a-InGaZnO4 cooled at a rate of 270 × 10¹² K/s, Zn atom (bonded to 4 O; to 5 O without the defect; 2.57 Å from the defect) at interstitial H (charge -1; as a hydroxyl; nearest metals Ga at 2.4 Å, In at 2.5 Å, Zn at 2.6 Å, In at 2.7 Å and Zn at 2.7 Å) by DFT-r2SCAN (remark: such values missed their lab check; a learned potential made the glass; it may ionize in a larger cell; metals trap two of the electrons, and in HSE06 such forms are almost never as stable as charge +1; includes a lasting rearrangement of the glass) => ⁶⁷Zn C_Q 37.6 MHz, ηQ 0.21